Calculated properties

Task: estimate the r²SCAN ΔSCF on r²SCAN+rVV10 geometries result for a Si atom (in a molecule with no bond to the surface; bonded to H, 2 O and C) of intact adsorbed SiHMe(OEt)2 on α-cristobalite SiO$_{2}$ (101) with silanol number α$_{OH}$ = 4.9 nm⁻² (single silanols) (coverage = 0.61/nm2) (remark: its lab check passed, but had no case like this).
Answer: BE(Si 2p3/2) relative to E$_{vac}$ of the surface prior to adsorption (single-line experimental calibration) 107.56 eV, Si 2p3/2 relative binding energy (substrate line set to zero) -1.09 eV, initial-state Si 2p3/2 chemical shift referenced to the substrate signal -0.97 eV and Si 2p3/2 final-state shift vs. the substrate line -0.12 eV